AlGa₂In₂P₄Sb (Pm, no. 6) by HSE06 -> calculated band-gap energy 0.2 eV
As₃Ga₄In₂P₃ (P1, no. 1), Mg-on-In substitution (next to 2 As and 2 P), 1 in every 4 substituted by HSE06 -> calculated largest gap near EF 0.820 eV, calculated energy gap between occupied and unoccupied states 0.000 eV
Cd₃Mg₃S₂Se₄ (Cm, no. 8), neutral S-on-Se antisite defect (site 2 of 4), supercell size: 36 atoms, reference: pure elements by LDA (remark: doubtful: it includes the strain energy of another functional's geometry) -> formation enthalpy -0.3 eV
Bi₅HfLa₃ (P6₃/mcm, no. 193), Y-on-La substitution, 1 in every 12 substituted by HISS -> mean density of states in a window of roughly ±0.4 eV centred on EF 0.240 states/eV per atom
Ga₃N₂P (P3m1, no. 156), (112̄0) slab, 10.2 Å slab by LDA (remark: doubtful: it includes the strain energy of another functional's geometry) -> surface energy σ 0.8 J/m2
bcc elemental sodium, neutral monovacancy, simulation box of 32 atoms by HSE06 (remark: doubtful) -> mean density of states in a window of roughly ±0.4 eV centred on EF 0.499 states/eV per atom
B₂Fe₂Gd (I4/mmm, no. 139), neutral vacancy on the Fe sublattice, simulation box of 25 atoms by optPBE-vdW -> mean density of states in a window of roughly ±0.4 eV centred on EF 0.814 states/eV per atom, spin polarisation near the Fermi level -18.95 %, net spin magnetization integrated over the cell 37.64 μB, largest single-site spin moment (m_max) 6.780 μB
HNSr (Cmcm, no. 63), (100) slab, 12.9 Å slab by HSE06 -> slab thickness between the outermost nuclei 12.18 Å, minimum interatomic distance 1.033 Å
GeLa₂NiO₆ (C2/m, no. 12), In-on-Ge substitution, 1 in every 4 substituted by HSE06 (remark: not the ground state) -> calculated largest gap near EF 2.646 eV, calculated energy gap between occupied and unoccupied states 0.000 eV, net spin magnetization integrated over the cell 7 μB, largest single-site spin moment (m_max) 1.708 μB
Br₂HK (I4/mcm, no. 140), (100) slab, 14.5 Å slab by LDA -> IP 6.9 eV
CFeGaLa₂ (P4/mmm, no. 123) by PBEsol -> calculated band-gap energy 0.0 eV
ordered CoSe₁.₂₅S₀.₇₅ (R3, no. 146) by r²SCAN (remark: doubtful: the cells may be in different spin or electronic states, so their differences needn't come from the stated change) -> E_mix (ref. CoS₂ and CoSe₂, both Pa3̄) 58.47 meV per atom